Simulation summary

Compound	Symmetry	System	Functional	Formation energy without structural relaxation [eV]	net moment change [μ_B]
ferroelectric TaLiO$_3$	R3c, #161	neutral tantalum vacancy defect, Ta-rich	r2SCAN meta-GGA	20.63	1
Ta$_7$LaO$_{19}$	P$\bar{6}$c2, #188	neutral tantalum vacancy defect, site 12l at 0.03 0.34 0.16, Ta-rich	r2SCAN meta-GGA	20.58	1